- α-cristobalite SiO₂(101) slab with 4.9 single Si–OH groups per square nanometer of surface, reaction O-H* + InMe2(dmp) → O-InMe(dmp)* + CH4 (first ligand exchange; dmp = 3-dimethylaminopropyl), cell area 1.63 nm²: HSE06-D3(BJ)//r²SCAN+rVV10 (remark: not checked against measurements; includes a rearrangement after desorption) desorption energy E_des of the gaseous product -0.27 eV
- hydroxylated α-Al₂O₃(0001), with 15.3 bridging OH per nm², reaction O-H* + TiCp(NMe2)3 → O-Ti(C5H5)(NMe2)2* + HNMe2 (first ligand exchange), cell area 1.37 nm²: r²SCAN+rVV10 (remark: not checked against measurements; includes a rearrangement after desorption; other bonds change too) desorption energy E_des of the gaseous product -0.57 eV